Simulation summary

| formula | symmetry | theory | result |
|---|---|---|---|
| L12 ZrIr3 | Pm-3m | r2SCAN meta-GGA | second-order elastic constant C11 441 GPa; second-order elastic constant C12 215 GPa; second-order elastic constant C44 214 GPa |
| FeAgGa | P4/nmm | r2SCAN meta-GGA | width of the energy range where the principal components of Re ε differ in sign 0.00 eV; avg. Im ε_inter for λ from 800 to 2500 nm 21 |
| DyAuAl | Pnma | r2SCAN meta-GGA | bare intraband plasma frequency ħω_p 3.58 eV; lowest principal unscreened plasma frequency 2.78 eV; lowest plasmon energy ħω_pl 13.80 eV; plasmonic quality factor −ε_1/ε_2 at 633 nm 0.25; α_s (opaque sample) 42 %; daylight transmission at 10 nm thickness 31 % |
| La2Rh3AuSn4 | P-4m2 | r2SCAN meta-GGA | occupation n_5d per Au atom 9.6; mean energy of the filled gold 5d states measured from the Fermi level -5.20 eV; occupation n_5s per Sn atom 1.3; mean energy of the filled tin 5s states measured from the Fermi level -7.81 eV; occupation n_5p per Sn atom 2.7; mean energy of the filled tin 5p states measured from the Fermi level -2.98 eV |